1. Zr2GeN (#194), Ca as a dilute alloying solute: DFT (r2SCAN) solution energy of Ca on the Zr site -0.70 eV, E_sol(Ca_Zr) at the solubility limit 0.68 eV, relaxation volume of Ca on the Zr site 4.1 Å^3